crystal	symmetry	case	theory	remark	E(0/+1) - E_VBM [eV]	E_CBM - E(0/+1) [eV]
beta-Si3N4	-	Hf–vacancy defect pair (HfSi–VN), N site type: 3 × Si at mean 1.73 Å, spin polarization 0 μB at q = +1 and 1 μB at q = 0	r²SCAN	this method missed its lab check	1.53	3.45
monoclinic ZrO2	P21/c	vanadium (V, which isn't a vacancy) on Zr's site, net spin 0 μB at charge +1 and 1 μB at charge 0	HISS	this method missed its lab check	1.82	4.31